AuCNS (space group C2/c, monoclinic) / r²SCAN / mean distance from Au to its nearest neighbour 1.994 Å